DFT results

Formula & Space group & Method & Remark & Result \\
\hline
Sc₂RuIn & #123 & r²SCAN + Boltzmann transport & this method missed its lab check & phonon-limited electrical resistivity along a at 295 K 18.0 μΩ·cm; ρph along the c axis at 295 K 8.85 μΩ·cm; average electrical resistivity over crystal directions at 295 K, phonon scattering only 13.4 μΩ·cm \\
LuGa3 & Pm-3m & PBEsol + Boltzmann transport with electron-phonon scattering & the same calculation in r2SCAN missed its lab check & intrinsic (phonon-limited) resistivity ρ at 295 K 11.7 μΩ·cm; electron mean free path at 295 K, ρλ/ρph 7.76 nm \\